Computed values

PET-OMat-S (machine-learned potential) gives Mo3Hg (Pm-3n) a frequency of the lowest Γ-point optical mode (negative values denote imaginary frequencies) of 60.92 cm⁻¹.

rVV10 predicts that C6H10BrNPbS2 (P-1) has a frequency of the lowest Γ-point optical mode (negative values denote imaginary frequencies) of 27.68 cm⁻¹.

SevenNet-l3i5 (machine-learned potential) gives Sn5S3SeTe (R3m) a frequency of the lowest Γ-point optical mode (negative values denote imaginary frequencies) of 31.41 cm⁻¹.

MACE-MPA-0 (machine-learned potential) gives Nb2PbO6 (C2/c) a frequency of the lowest Γ-point optical mode (negative values denote imaginary frequencies) of 49.38 cm⁻¹.

PET-MAD-S 1.6 (machine-learned potential) predicts that Zn2CdMg4STe6 (Cm) has a frequency of the lowest Γ-point optical mode (negative values denote imaginary frequencies) of 34.88 cm⁻¹.

PET-MAD-S 1.6 (machine-learned potential) predicts that ScZnBi (I4/mmm) has a frequency of the lowest Γ-point optical mode (negative values denote imaginary frequencies) of 65.65 cm⁻¹.

PBEsol predicts that LiGa2PSe2 (I-4m2) has a frequency of the lowest Γ-point optical mode (negative values denote imaginary frequencies) of 65.08 cm⁻¹, an absorption edge at α = 10 μm⁻¹ of 2.598 eV, a reflectivity at 589 nm of 27.89 %, an index of refraction n for 589 nm light of 3.230, an Im(ñ) at 589 nm of 0.155 and an index of refraction n for 193 nm light of 1.925.

MACE-MPA-0 (machine-learned potential) predicts that Y2InGa2Sb5 (I4mm) has a frequency of the lowest Γ-point optical mode (negative values denote imaginary frequencies) of -38.14 cm⁻¹.

PBEsol predicts that LaLuGeN2O2 (P3m1) has a frequency of the lowest Γ-point optical mode (negative values denote imaginary frequencies) of 84.30 cm⁻¹.

rev-vdW-DF2 gives SiH8 (I-4m2) a frequency of the lowest Γ-point optical mode (negative values denote imaginary frequencies) of 97.17 cm⁻¹.

PBEsol gives K2PdMg2Cl8 (C2/m) a frequency of the lowest Γ-point optical mode (negative values denote imaginary frequencies) of -94.35 cm⁻¹.

r²SCAN gives 4H-GeC (-4.5% [0001] uniaxial strain, lateral dimensions fixed) a frequency of the lowest Γ-point optical mode (negative values denote imaginary frequencies) of 122.5 cm⁻¹, an ε∞ (isotropic average) of 7.360, a directionally averaged long-wavelength refractive index of 2.713 and a ne − no of -0.059.